crystal & space group & method & mean interband ε″ (800–2500 nm) \\
\hline
Ir & R-3m & r2SCAN meta-GGA & 67 \\